{"formula": "atomic N overlayer on Al3Ta(110) with Al termination", "case": "4.3 N atoms per nm²", "xc": "RPBE on rescaled rev-vdW-DF2 geometries", "remark": "the same calculation in rev-vdW-DF2 missed its lab check on pure metals", "mean adsorption energy per N atom (N taken from gaseous NH3 minus 3/2 H2, negative if exothermic) [eV]": 0.45}